Simulation summary

With r2SCAN+rVV10, we obtain for HfNbSeSTe2 (space group P3m1, trigonal) (superlattice with a 2 + 2 repeat) a compression modulus of 33 GPa.
With DFT-PBEsol, we obtain for ordered Al0.5Ga0.5N (space group P3m1, trigonal) (superlattice with a 1 + 1 repeat) (remark: doubtful: two programs disagree under PBEsol) a mh* (harmonic average over directions) of 0.686 m0.
With DFT-HSE06, we obtain for ordered Mg0.75Zn0.25Se (space group P-43m, cubic) a heat of formation of -1.27 eV per atom.
Calculations on ZrTaV4 (space group F-43m, cubic) (superlattice with a 1 + 1 repeat) with DFT-HSE06 yield an electronic density of states near the Fermi level (within about 0.4 eV) of 1.280 states/eV per atom and a Γ-point frequency of the computational cell's topmost phonon branch of 239.3 cm^-1.
With DFT-PBEsol, we obtain for ZrCrV4C2 (space group Amm2) (1 + 1 superlattice) a cell volume per atom of 11.3 Å³/atom.
With r2SCAN+SOC, we obtain for Ag2ZnCdInGa (space group Pm, monoclinic) (superlattice with a 1 + 1 repeat) an electronic density of states near the Fermi level (within about 0.4 eV) of 0.293 states/eV per atom.
With DFT-HSE06, we obtain for SrSbO2Cl (space group P21/m, monoclinic) a mh* (harmonic average over directions) of 1.357 m0.
Calculations on Hf2Zr2RuRh3 (space group Cm, monoclinic) (superlattice with a 2 + 2 repeat) with PET-OMat-S (machine-learned potential) yield a compression modulus of 172 GPa.
With r2SCAN+rVV10, we obtain for Pb3SnSeSTe2 (space group Pm) (2 + 2 superlattice) (remark: doubtful: it includes the strain energy of another functional's geometry) a heat of formation of -0.52 eV per atom.
With DFT-PBEsol, we obtain for CoAgCu4 (space group Amm2, orthorhombic) (superlattice with a 1 + 1 repeat) a density of 9.600 g/cm^3, a nearest-neighbor distance averaged over all atoms of 2.529 Å, a lattice constant a of 4.216 Å, a b of 7.717 Å, a unit-cell edge length c of 4.476 Å and an average nearest-neighbor distance around Ag (CN = 12) of 2.601 Å.
With vdW-DF-C09, we obtain for La2Pd2Ga4SiGe (space group Pmn21, orthorhombic) (superlattice with a 2 + 2 repeat) an electronic density of states near the Fermi level (within about 0.4 eV) of 0.295 states/eV per atom.
Calculations on Al3Ga3N3P2As (space group Pm) (1 + 1 superlattice) with DFT-PBEsol yield a heat of formation of -0.53 eV per atom.